Simulation summary

compound & space group & system & method & remark & result \\
\hline
β-ZrNCl & - & atomically thin sheet, 1-layer & optB88-vdW & - & hole conductivity effective mass (directional harmonic mean) 2.707 mₑ \\
Ge5SiAsP5 & Cm & - & r²SCAN+D3(BJ) & - & calculated minimum direct energy gap 0.984 eV \\
SnTi3Y4O14 & R-3m & - & DFT-r2SCAN & doubtful & electron effective mass 1.73 mₑ \\
Sn2GeTe4Se2 & - & sheet & DFT (LDA) & - & vacuum work function 5.53 eV \\